CuNiZrSi2 [I-4m2]
functional: TM
density of states within about 0.2 eV of the Fermi level: 0.272 states/eV per atom

GaHgAg6 [P4/mmm]
functional: PBEsol+D3(BJ)
density of states within about 0.2 eV of the Fermi level: 0.308 states/eV per atom